## oxygen-vacancy–nitrogen complex near the interface of an amorphous ZrO2 film on amorphous Al2O3, z = 0.1 Å into amorphous Al2O3, with z = 0 at interface 1
TASK results
remark: one site in one model; the same calculation in HSE06 missed its lab check
transition level above valence band of amorphous ZrO2 (+2/0): 1.23 eV
transition level above valence band of amorphous ZrO2 (0/-1): 1.47 eV